DFT results

1. Ni3(O2)4 (space group R-3): r2SCAN ρ$_{calc}$ 5.02 g cm⁻³, E$_{coh}$ 3.89 eV per atom, Fermi-level density of states 0.30 per eV per atom
2. ThGeSe (space group I4/mmm): r2SCAN ρ$_{calc}$ 8.76 g cm⁻³, energy relative to competing phases -97 meV atom⁻¹, E$_{coh}$ 5.57 eV per atom, Fermi-level density of states 0.16 per eV per atom; vs expt.: ThGeSe (P4/nmm): density 8.75 g/cm³ (experimental density)
3. rhombohedral Mg-Al compound Mg$_{6}$Al$_{7}$ (space group R$\bar{3}$m): r2SCAN ρ$_{calc}$ 2.24 g cm⁻³, energy relative to competing phases 4 meV atom⁻¹, E$_{coh}$ 2.73 eV per atom, Fermi-level density of states 0.37 per eV per atom
4. monoclinic V-W-Mo compound V$_{3}$WMo (space group C2/m): r2SCAN ρ$_{calc}$ 10.14 g cm⁻³, energy relative to competing phases 10 meV atom⁻¹, E$_{coh}$ 5.61 eV per atom, Fermi-level density of states 1.01 per eV per atom
5. Ti3CN2 (space group P-3m1): r2SCAN ρ$_{calc}$ 5.24 g cm⁻³, energy relative to competing phases 11 meV atom⁻¹, E$_{coh}$ 6.85 eV per atom, Fermi-level density of states 0.36 per eV per atom
6. PrAu2Al (space group Pnma): r2SCAN ρ$_{calc}$ 10.69 g cm⁻³, energy relative to competing phases 11 meV atom⁻¹, Fermi-level density of states 0.44 per eV per atom
7. MgCdZn2Se4 (space group I-4): r2SCAN ρ$_{calc}$ 4.84 g cm⁻³, energy relative to competing phases 10 meV atom⁻¹, E$_{coh}$ 2.95 eV per atom
8. C15 LaIr$_{2}$: r2SCAN ρ$_{calc}$ 15.22 g cm⁻³, energy relative to competing phases -116 meV atom⁻¹, E$_{coh}$ 6.84 eV per atom, Fermi-level density of states 0.31 per eV per atom
9. alpha-lithium hexafluorovanadate(III): r2SCAN+U ρ$_{calc}$ 3.07 g cm⁻³, energy relative to competing phases -1 meV atom⁻¹
10. monoclinic titanium tin oxide TiSn$_{9}$O$_{20}$ (space group C2/m): r2SCAN ρ$_{calc}$ 6.67 g cm⁻³, energy relative to competing phases 11 meV atom⁻¹, E$_{coh}$ 5.03 eV per atom
11. orthorhombic Al$_{4}$CO$_{4}$ (aluminum tetraoxycarbide) (space group Cmc2$_{1}$): r2SCAN+rVV10 ρ$_{calc}$ 2.76 g cm⁻³, energy relative to competing phases 26 meV atom⁻¹, E$_{coh}$ 6.31 eV per atom
12. monoclinic SnI$_{2}$Cl$_{2}$ (space group C2/c): r2SCAN+rVV10 ρ$_{calc}$ 3.87 g cm⁻³, energy relative to competing phases 8 meV atom⁻¹, E$_{coh}$ 2.58 eV per atom
13. orthorhombic Sr-Cu-Ga compound SrCu$_{3}$Ga$_{2}$ (space group Cmcm): r2SCAN ρ$_{calc}$ 6.59 g cm⁻³, energy relative to competing phases 43 meV atom⁻¹, E$_{coh}$ 3.45 eV per atom, Fermi-level density of states 0.42 per eV per atom
14. cubic Sc-Co-Al compound Sc$_{12}$Co$_{6}$Al (space group Im$\bar{3}$): r2SCAN ρ$_{calc}$ 4.25 g cm⁻³, energy relative to competing phases 55 meV atom⁻¹, E$_{coh}$ 4.42 eV per atom, Fermi-level density of states 0.68 per eV per atom
15. ScZr2N3 (space group P-3m1): r2SCAN ρ$_{calc}$ 6.29 g cm⁻³, energy relative to competing phases 12 meV atom⁻¹, Fermi-level density of states 0.26 per eV per atom
16. ZrCoSn (space group P-62m): r2SCAN ρ$_{calc}$ 8.44 g cm⁻³, energy relative to competing phases 20 meV atom⁻¹, E$_{coh}$ 5.00 eV per atom, Fermi-level density of states 0.22 per eV per atom